First-principles data

Σ3 (111) symmetric tilt grain boundary about the [1-10] axis in CsCl-type NiAl, with Ru substituting for Ni, 1.76 solute atoms/nm² / r2SCAN / closest Ru-Al approach 2.52 Å / closest Ru-Ni approach 2.78 Å / Q_Bader of solute Ru -2.92 e / solute-induced expansion normal to the boundary (relative to the clean boundary) 0.02 Å